DFT results

Task: estimate the PBEsol result for simple cubic Si (biaxially strained by +1.5% in the (001) plane).
Answer: longest distance from Si to its first shell of neighbours 2.555 Å